Calculated properties

When the gas-phase reaction AuCl(NH3) → AuCl + NH3 is calculated with a collision-limit estimate on ωB97M(2)//PBE0-D3(BJ) (remark: not checked against measurements), the common logarithm of an upper bound on the high-pressure-limit rate constant in s⁻¹ at 200 °C is -4.0, the common logarithm of an upper bound on the high-pressure-limit rate constant in s⁻¹ at 300 °C is -0.3 and the common logarithm of an upper bound on the high-pressure-limit rate constant in s⁻¹ at 400 °C is 2.3.